Calculated properties

rocksalt PbSe (Fm-3m), (001) face, 18.3-Å-thick slab; PBEsol; mean NN distance 2.913 Å; extent of the slab's atomic coordinates along the surface normal 15.16 Å; shortest interatomic distance 2.868 Å
trigonal Sc2Ge2S5 (P-3m1), 2D sheet, 1-layer slab; rev-vdW-DF2; mean NN distance 2.597 Å; thickness t measured between outermost atomic centres 12.14 Å; cell parameter a 3.762 Å
InAs, thin film exposing the (110) face, around 11 angstroms thick, outermost arsenic swapped out for phosphorus; PBEsol; mean NN distance 2.581 Å; thickness t measured between outermost atomic centres 8.839 Å; substituent–host nearest-neighbor distance in the film 2.540 Å
tetragonal GaSb (I-4m2), (100) face, 11.1-Å-thick slab; PBE; mean NN distance 2.892 Å; extent of the slab's atomic coordinates along the surface normal 9.169 Å; shortest interatomic distance 2.886 Å
monoclinic Cu2NI (C2), (100) face, 4.7-Å-thick slab; PBEsol; mean NN distance 1.925 Å; extent of the slab's atomic coordinates along the surface normal 4.736 Å; shortest interatomic distance 1.761 Å
monoclinic NbW2SiGe5 (Cm), (010) face, 7.0-Å-thick slab; PBEsol; mean NN distance 2.591 Å; extent of the slab's atomic coordinates along the surface normal 5.065 Å; shortest interatomic distance 2.485 Å
AuGaTe2 (R3m), (11-20) surface, 8.9 Å film; PBEsol; mean NN distance 2.622 Å; extent of the slab's atomic coordinates along the surface normal 7.835 Å; shortest interatomic distance 2.569 Å
ZrSnTe (P4/nmm), (100) surface, 4.1 Å film; PBE; mean NN distance 2.873 Å; extent of the slab's atomic coordinates along the surface normal 3.567 Å; shortest interatomic distance 2.872 Å
B2 MgLa (Pm-3m), (110) face, 14.0-Å-thick slab; PBE; mean NN distance 3.390 Å; extent of the slab's atomic coordinates along the surface normal 11.14 Å; shortest interatomic distance 3.347 Å
orthorhombic PbHfS3 (Pnma), (010) face, 5.7-Å-thick slab; PBE; mean NN distance 2.472 Å; extent of the slab's atomic coordinates along the surface normal 6.340 Å; shortest interatomic distance 2.351 Å
ordered TaAs0.5P0.5, thin film exposing the (11-20) face, around 10 angstroms thick, outermost arsenic swapped out for silicon; PBEsol; mean NN distance 2.492 Å; thickness t measured between outermost atomic centres 8.439 Å; substituent–host nearest-neighbor distance in the film 2.523 Å
HfTiS2Se2 (P2/m), sheet, 2 layers; PBE+D3(BJ); mean NN distance 2.501 Å; thickness t measured between outermost atomic centres 9.172 Å; average spacing between adjacent layers 5.883 Å
ZnPS3 (C2/m), sheet, 1 layer; PBE+D3(BJ); mean NN distance 2.139 Å; thickness t measured between outermost atomic centres 3.226 Å; cell parameter a 5.933 Å
trigonal TiS2 (P-3m1), 2D sheet, 3 layers thick; PBE+D3(BJ); mean NN distance 2.412 Å; thickness t measured between outermost atomic centres 14.02 Å; average spacing between adjacent layers 5.575 Å
zinc-blende ZnS (F-43m), (110) surface, 7.7 Å film; r2SCAN; mean NN distance 2.272 Å; extent of the slab's atomic coordinates along the surface normal 5.996 Å; shortest interatomic distance 2.255 Å
GeSb2Se2Te2 (R3m), sheet, 1 layer; rev-vdW-DF2; mean NN distance 2.868 Å; thickness t measured between outermost atomic centres 10.77 Å; cell parameter a 4.123 Å
CsCl-type ScRu, (110) face, 11.3-Å-thick slab; PBE; mean NN distance 2.739 Å; extent of the slab's atomic coordinates along the surface normal 8.998 Å; shortest interatomic distance 2.725 Å
cubic LuYOsAg (F-43m), (110) face, 9.7-Å-thick slab; PBEsol; mean NN distance 2.842 Å; extent of the slab's atomic coordinates along the surface normal 7.438 Å; shortest interatomic distance 2.738 Å
rhombohedral ZnSnAsSb (R3m), (11-20) face, 10.6-Å-thick slab; PBEsol; mean NN distance 2.547 Å; extent of the slab's atomic coordinates along the surface normal 9.283 Å; shortest interatomic distance 2.400 Å
trigonal TaWN2 (P3m1), (11-20) face, 7.7-Å-thick slab; PBE; mean NN distance 1.990 Å; extent of the slab's atomic coordinates along the surface normal 6.711 Å; shortest interatomic distance 1.919 Å
NaNO2 (Imm2), (100) surface, 7.1 Å film; r2SCAN; mean NN distance 1.535 Å; extent of the slab's atomic coordinates along the surface normal 5.323 Å; shortest interatomic distance 1.264 Å
monoclinic In3PAsSb (Cm), (010) face, 8.9-Å-thick slab; r2SCAN; mean NN distance 2.602 Å; extent of the slab's atomic coordinates along the surface normal 7.503 Å; shortest interatomic distance 2.521 Å
Ca2SrPBi, thin film exposing the (110) face, slab thickness of about 9 Å, indexed in the ordered cell, Bi atoms nearest the surface replaced with Sb; PBE; mean NN distance 2.920 Å; thickness t measured between outermost atomic centres 6.168 Å; substituent–host nearest-neighbor distance in the film 3.390 Å
monoclinic Cs6InAs3 (P21/m), (010) face, 9.7-Å-thick slab; PBE; mean NN distance 3.173 Å; extent of the slab's atomic coordinates along the surface normal 9.688 Å; shortest interatomic distance 2.620 Å
monoclinic W3Ge2Si4 (C2/m), (010) face, 4.6-Å-thick slab; LDA; mean NN distance 2.524 Å; extent of the slab's atomic coordinates along the surface normal 3.057 Å; shortest interatomic distance 2.460 Å
B19 WIr (Pmma), (100) surface, 11.1 Å film; r2SCAN; mean NN distance 2.666 Å; extent of the slab's atomic coordinates along the surface normal 8.835 Å; shortest interatomic distance 2.638 Å
trigonal NiZnGa2 (P-3m1), (10-10) face, 16.7-Å-thick slab; PBEsol; mean NN distance 2.375 Å; extent of the slab's atomic coordinates along the surface normal 14.71 Å; shortest interatomic distance 2.298 Å
rhombohedral ordered In0.5Ga0.5Bi (R-3m), (11-20) face, 4.3-Å-thick slab; PBE; mean NN distance 2.857 Å; extent of the slab's atomic coordinates along the surface normal 2.869 Å; shortest interatomic distance 2.823 Å
orthorhombic ordered Hf0.25Zr0.25Ti0.5O2 (Imm2), (100) face, 10.1-Å-thick slab; r2SCAN; mean NN distance 1.920 Å; extent of the slab's atomic coordinates along the surface normal 9.280 Å; shortest interatomic distance 1.764 Å
beta-RuP4 (P-1), (001) surface, 11.6 Å film; PBEsol; mean NN distance 2.214 Å; extent of the slab's atomic coordinates along the surface normal 10.71 Å; shortest interatomic distance 2.184 Å
orthorhombic WMo2 (Fmmm), (001) face, 19.9-Å-thick slab; PBEsol; mean NN distance 2.681 Å; extent of the slab's atomic coordinates along the surface normal 17.57 Å; shortest interatomic distance 2.643 Å
orthorhombic RbO (Immm), (100) face, 6.2-Å-thick slab; r2SCAN; mean NN distance 2.152 Å; extent of the slab's atomic coordinates along the surface normal 4.038 Å; shortest interatomic distance 1.514 Å